Calculated properties

Compound, System, Theory, Remark, "Eb (positive = bound) vs. 2 isolated interstitial H atoms 5.0 Å into a-InGaZnO4, EF at the CBM of a-InGaZnO4 [eV]"
vacant O site with 2 additional H near the a-SiO2/a-InGaZnO4 interface (model #2), 6.6 Å into the amorphous InGaZnO4 from interface 1, DFT-r2SCAN, one site in one model; the passivant doesn't stay bonded at the defect; includes a wider rearrangement of the stack; an unsure charge correction; not checked against measurements, 2.92